Computed values

Formula  Space group  Case  experimental value  Method  Remark  Result
ZnTe  -  (110)-oriented surface, 13.1 Å thick  ZnTe (F-43m): electron affinity = 3.5 eV (approximate value)  DFT (PBE)  -  electron affinity (EA) 3.6 eV
Au  -  -  -  SCAN  -  D(E) averaged from about 0.2 eV below to about 0.2 eV above EF 0.271 states/eV per atom; average vF 14.06 10⁵ m/s
Cd5MgS3Se3  No. 6  neutral missing S atom (site 3 of 3), supercell of 24 atoms  -  DFT (PBE)  -  computed largest gap near EF 1.450 eV; computed HOMO-LUMO energy gap ΔEHL 1.450 eV
alpha-SnSe  -  free-standing 2D crystal, 3 monolayers  bulk SnSe (Pnma): smallest direct gap = 1.3 eV (bulk)  r2SCAN meta-GGA  -  computed lowest direct bandgap 1.179 eV
ZnMg2O3  No. 10  Au replacing Zn, 1 in every 8 substituted  -  HSE06 hybrid DFT  doubtful  computed largest gap near EF 1.644 eV
B27 TiSi  -  (010)-oriented surface, 3.6 Å thick  -  DFT (PBE)  -  work function φ 4.3 eV
TaGe2  No. 180  (0001)-oriented surface, 11.2 Å thick  -  DFT (PBEsol)  -  work function φ 4.4 eV
Co2NbScSb2  No. 160  (11-20)-oriented surface, 4.2 Å thick  -  DFT-LDA  -  VBM depth below vacuum 4.3 eV
LiNa2N3C3O3  No. 8  -  -  HSE06@PBE  -  computed band gap 5.9 eV
Al6AsP2Sb3  Cm  -  -  DFT (PBE)  -  compression modulus 60 GPa
ZnCuS2  No. 26  (010)-oriented surface, 19.5 Å thick  -  DFT (PBE)  -  surface energy γ 0.4 J/m^2
Zn4MgS5  No. 160  (11-20)-oriented surface, 5.8 Å thick  -  r2SCAN meta-GGA  -  electron affinity (EA) 3.1 eV
HfSTe  -  sheet  -  DFT (PBE)  -  a-axis lattice constant 3.799 Å; thickness between the outermost atoms 3.196 Å
Pb2SSe  No. 166  (11-20)-oriented surface, 6.5 Å thick  -  LAK  -  work function φ 4.4 eV
BiSeI  No. 62  -  band gap = 1.32 eV (SbSI type)  r2SCAN+rVV10  -  computed largest gap near EF 1.853 eV; computed HOMO-LUMO energy gap ΔEHL 1.853 eV
W3NbS5Se3  No. 8  -  -  DFT (PBE)  doubtful: it includes the strain energy of another functional's geometry  E_form -0.8 eV per atom
TaTi3Si4  Pmmm  -  -  r2SCAN meta-GGA  -  E_form -0.4 eV per atom
rock-salt VC  -  Ti replacing vanadium, 25% Ti-doped  -  DFT (PBE)  -  D(E) averaged from about 0.4 eV below to about 0.4 eV above EF 0.469 states/eV per atom
Li  No. 166  neutral native Li interstitial, referenced to the elemental phases, 36 atoms per supercell, biaxial ε∥ = +2% in (111)  -  SCAN  doubtful: it includes the strain energy of another functional's geometry  defect formation energy 0.7 eV
AlIn2As3  No. 119  (100)-oriented surface, 6.4 Å thick  -  DFT (PBE)  -  computed lowest direct bandgap 0.836 eV
Bi3SbTe6  No. 8  -  -  HSE06 hybrid DFT  -  computed largest gap near EF 0.461 eV; computed HOMO-LUMO energy gap ΔEHL 0.461 eV
Ru2GeSi  No. 4  (001)-oriented surface, 9.5 Å thick  -  DFT-LDA  -  work function φ 4.9 eV
Ni2Pd4Ge3  No. 38  -  -  DFT (PBEsol)  -  Hill shear modulus 49.75 GPa; modulus of elasticity (Hill average) 137.0 GPa; Voigt-Reuss-Hill Poisson ratio ν_VRH 0.377
HfS2  -  neutral Hf vacancy in a sheet, 36-atom cell, S-rich  -  MACE-MPA-0 (machine-learned potential)  -  defect formation energy 3.6 eV